First-principles data

When RbCdBe2F8 [C2/m] is calculated with r2SCAN meta-GGA, the volume per atom is 12.9 Å³/atom.

We ran r2SCAN meta-GGA on AlMn₂TiC₂ [P6₃/mmc, hexagonal] and found that its volume per atom is 10.9 Å³/atom.